| compound | space group | method | remark | formation energy [eV per atom] |
|---|---|---|---|---|
| Sr2PbSiCl2 | C2/c, no. 15 | LDA | doubtful: it includes the strain energy of another functional's geometry | -1.31 |
| YSc2InN4 | P4/mmm, no. 123 | r2SCAN | - | -1.52 |
| Sr6STeSe4 | C2/m, no. 12 | SOGGA11 | doubtful: it includes the strain energy of another functional's geometry | -1.88 |
| Sn3WSSe7 | Pm, no. 6 | r2SCAN | doubtful: it includes the strain energy of another functional's geometry | -0.32 |
| Hf2Ta2C3N | Pmmm, no. 47 | r2SCAN | - | -1.14 |
| LuNiZn4 | P-6m2 | HSE06 | doubtful: it includes the strain energy of another functional's geometry | -0.32 |
| ScZn3AlO6 | R3m, no. 160 | GAM | doubtful: it includes the strain energy of another functional's geometry | -1.93 |
| LiIn4F5 | I4/m, no. 87 | r2SCAN+rVV10 | - | -2.08 |
| YInSe2 | R3m, no. 160 | HSE06 | - | -1.46 |
| thallium hexafluorophosphate | R-3m, no. 166 | PET-MAD-S 1.6 (machine-learned potential) | - | -2.73 |
| RuPtNiSi3 | R3m, no. 160 | optB88-vdW | doubtful: it includes the strain energy of another functional's geometry | -0.22 |
| Cu2ZnBr4 | P-42m, no. 111 | AM05 | - | -0.53 |
| ordered GeS0.4Se1.2Te0.4 | P3m1, no. 156 | rVV10 | - | -0.09 |
| BaPt3 | R-3m, no. 166 | BEEF-vdW | - | -0.64 |
| ordered KTa0.75Nb0.25O3 | Im-3m, no. 229 | r2SCAN | - | -2.89 |
| Ca4AuZn | P4/mmm, no. 123 | SG4 | - | -0.30 |